1. Y,Ti-codoped polar orthorhombic (Pca2_1) Hf0.5Zr0.5O2 with Y on 6.25% and Ti on 3.12% of the cation sites and compensating vacancies on 1.56% of the O sites, 0 GPa, Zr15Hf14Y2TiO63 quasirandom supercell, single configuration: LDA εr^S (static, mean) 24.0, long-axis (a) static dielectric constant, strain-clamped 20.5, ε22^S (static) 25.1, static relative permittivity εr along the polar c-axis at constant strain 26.4
2. monoclinic (P21/c) ZrO2 with Sn on 3.12% of the cation sites and uncompensated vacancies on 1.56% of the O sites, stress-free, one quasi-random Zr31SnO63 cell: r2SCAN+rVV10 (remark: not checked against measurements) εr^S (static, mean) 20.6, average high-frequency dielectric constant ε∞ 5.02, lowest principal clamped static permittivity ε^S 17.0, intermediate principal low-frequency dielectric constant at constant strain, ionic plus electronic 21.6, greatest principal value of the static relative permittivity tensor at zero strain change 23.1
3. t-Hf0.5Zr0.5O2:Pb (P42/nmc) with 6.25% Pb on the cation sublattice and 3.12% charge-compensating V_O on the O sublattice, 0 GPa, Hf15Zr15Pb2O62 quasirandom supercell, single configuration: PBEsol (remark: the same calculation in r2SCAN+rVV10 missed its lab check; the tetragonal cell is distorted, and is tetragonal only on average) εr^S (static, mean) 29.7, lowest principal clamped static permittivity ε^S 26.5, intermediate principal low-frequency dielectric constant at constant strain, ionic plus electronic 29.3, greatest principal value of the static relative permittivity tensor at zero strain change 33.2
4. monoclinic Hf0.5Zr0.5O2, space group P21/c, with La on 6.25% and Ta on 6.25% of cation sites, epitaxially strained to the (001) plane of the polar phase at -2% biaxial strain, in its own lowest-energy orientation, single Hf14Zr14La2Ta2O64 SQS: LDA (remark: not checked against measurements) εr^S (static, mean) 18.9, clamped static out-of-plane κ for the long axis along the film normal and the 2-fold axis in the film plane 15.9, average high-frequency dielectric constant ε∞ 5.24, lowest principal clamped static permittivity ε^S 15.7, intermediate principal low-frequency dielectric constant at constant strain, ionic plus electronic 19.7, greatest principal value of the static relative permittivity tensor at zero strain change 21.2
5. polar orthorhombic (Pca21) HfO2 with La on 6.25% of the cation sites and compensating vacancies on 1.56% of the O sites, (001) film at -1% biaxial strain, one quasi-random Hf30La2O63 cell: PBEsol (remark: not checked against measurements) εr^S (static, mean) 22.5, εzz^S (static, z along the film normal) 23.6, average high-frequency dielectric constant ε∞ 5.12, long-axis (a) static dielectric constant, strain-clamped 20.1, ε22^S (static) 23.7, static relative permittivity εr along the polar c-axis at constant strain 23.6
6. polar orthorhombic (Pca21) ZrO2 with Y on 12.5% of the cation sites and compensating vacancies on 3.12% of the O sites, with the dopants filling adjacent cation planes in turn, normal to the polar phase's a axis, stress-free, Zr28Y4O62 cell: HSE06 (remark: the polar phase is strongly distorted) εr^S (static, mean) 31.0, average high-frequency dielectric constant ε∞ 4.53, long-axis (a) static dielectric constant, strain-clamped 22.6, ε22^S (static) 33.4, static relative permittivity εr along the polar c-axis at constant strain 36.9
7. polar orthorhombic (Pca21) ZrO2 with Al on 6.25% of the cation sites, compensating vacancies on 1.56% of the O sites and uncompensated vacancies on 1.56% of the O sites, stress-free, one quasi-random Zr30Al2O62 cell: r2SCAN (remark: not checked against measurements) εr^S (static, mean) 27.4, average high-frequency dielectric constant ε∞ 5.14, long-axis (a) static dielectric constant, strain-clamped 21.7, ε22^S (static) 28.4, static relative permittivity εr along the polar c-axis at constant strain 32.1
8. monoclinic (P21/c) Hf0.5Zr0.5O2 with La on 3.12% of the cation sites, Sc on 3.12% of the cation sites and compensating vacancies on 1.56% of the O sites, stress-free, one quasi-random Hf15Zr15LaScO63 cell: HSE06 εr^S (static, mean) 18.6, lowest principal clamped static permittivity ε^S 16.0, intermediate principal low-frequency dielectric constant at constant strain, ionic plus electronic 19.3, greatest principal value of the static relative permittivity tensor at zero strain change 20.4
9. monoclinic (P21/c) Hf0.5Zr0.5O2 with S on 6.25% of the anion sites, 0 GPa, Hf16Zr16O60S4 quasirandom supercell, single configuration: r2SCAN+rVV10 εr^S (static, mean) 20.7, lowest principal clamped static permittivity ε^S 17.5, intermediate principal low-frequency dielectric constant at constant strain, ionic plus electronic 21.4, greatest principal value of the static relative permittivity tensor at zero strain change 23.3
10. monoclinic (P21/c) Hf0.5Zr0.5O2 with Be on 3.12% of the cation sites and compensating vacancies on 1.56% of the O sites, clamped to the polar phase's (111) plane at +2% biaxial strain, in its own lowest orientation, one quasi-random Zr16Hf15BeO63 cell: PBEsol (remark: not checked against measurements) εr^S (static, mean) 20.5, strain-clamped static relative permittivity normal to the film, long axis at about 55° and twofold axis at about 55° to the normal, which lies in the obtuse angle 20.7, average high-frequency dielectric constant ε∞ 5.21, lowest principal clamped static permittivity ε^S 17.7, intermediate principal low-frequency dielectric constant at constant strain, ionic plus electronic 21.4, greatest principal value of the static relative permittivity tensor at zero strain change 22.5
11. SrTiO3 (perovskite, 8 f.u. cell, 3 La in place of Sr, 3 Al in place of Ti), one SQS supercell relaxed to zero stress, P1 symmetry, apc ≤ bpc ≤ cpc, monodomain, fixed-strain response at T = 0 K: PBEsol (remark: the same calculation in r2SCAN+rVV10 missed its lab check; a very soft mode makes the permittivity uncertain along one axis; omits the quantum motion that keeps real SrTiO3 non-polar) ⟨εs⟩ 106, static dielectric constant along a 101, static relative permittivity along the b axis 169, static dielectric constant along c 47.2
12. Eu-doped polar orthorhombic Hf0.5Zr0.5O2 (Pca2₁) with Eu on 6.25% of cation sites and charge-compensating vacancies on 1.56% of O sites, 0 GPa, Hf15Zr15Eu2O63 quasirandom supercell, single configuration: HSE06 εr^S (static, mean) 23.1, long-axis (a) static dielectric constant, strain-clamped 19.9, ε22^S (static) 24.3, static relative permittivity εr along the polar c-axis at constant strain 25.0